First-principles data

With r²SCANh, we obtain for HgTiO₃ (mercury titanate) (space group R3̄c, No. 167) a volume of 11.3 Å³/atom.